{"formula": "Ti2Mn2C3", "sg": "C2/m", "xc": "DFT (r2SCAN)", "volume [Å³/atom]": 10.6}